optB86b-vdW gives Ca2NbO3 (space group C2/m) (remark: doubtful: a missing or small moment may come from starting with too little spin, or none) an electronic DOS in a window of about ±0.4 eV centered on the Fermi energy of 0.251 states/eV per atom.
WC predicts that Mg2CdSc6Zn3 (space group Cmmm) has an electronic DOS in a window of about ±0.4 eV centered on the Fermi energy of 0.936 states/eV per atom.